Q: What does HSE06 hybrid DFT give for the (100) facet of SnGeO4 in P-421m, #113 (4.7 Å film)?
A: The electron affinity is 5.55 eV.

Q: What does PBE+rVV10L give for a thin (100)-oriented layer of intermetallic KMgBi (about 7 Å thick (on the ordered crystal's own axes), with In for the outermost K)?
A: The electron affinity is 4.35 eV.

Task: estimate the PW91 result for the (100) facet of Zn6SeTe5 in C2, #5 (12.7 Å film).
Answer: electron affinity 3.54 eV

As measured, ZnO (P63mc) has an electron affinity of 4.2 eV (approximate value).
Q: What does DFT (PBE) give for the (100) facet of BCT-zinc(II) oxide (11.0 Å film)?
A: The electron affinity is 4.62 eV.

Task: estimate the DFT (PBE) result for the (11-20) facet of MgCdSe2 (magnesium cadmium selenide) in R-3m, #166 (3.9 Å film).
Answer: electron affinity 4.05 eV

Q: What does DFT (PBE) give for the (10-10) surface of ScInGa2O6 in P-3m1 (8.6 Å film)?
A: The electron affinity is 4.38 eV.

Task: estimate the DFT (PBEsol) result for the (11-20) facet of GaAlN2 (gallium aluminum nitride) in P3m1, #156 (7.9 Å film).
Answer: electron affinity 3.61 eV

Q: What does r2SCAN meta-GGA give for the (111) facet of antifluorite dimagnesium stannide in Fm-3m, #225 (15.6 Å film)?
A: The electron affinity is 2.94 eV.

In experiments on TiO2 (phase not stated), the electron affinity is 4.2 eV (approximate, solar cell photoanode).
Q: What does DFT (PBEsol) give for the (010) facet of brookite titania (4.6 Å film)?
A: The electron affinity is 4.75 eV.

In experiments on ZnTe (zincblende, F-43m), the electron affinity is 3.53 eV (300 K).
Task: estimate the DFT (PBE) result for the (11-20) facet of wurtzite zinc telluride in P63mc, #186 (4.3 Å film).
Answer: electron affinity 2.93 eV

Q: What does r2SCAN meta-GGA give for the (11-20) surface of SbAs in R3m (10.1 Å film)?
A: The electron affinity is 4.58 eV.

Q: What does HSE06 hybrid DFT give for a sheet of Tl5InI6 (remark: doubtful)?
A: The electron affinity is 2.30 eV.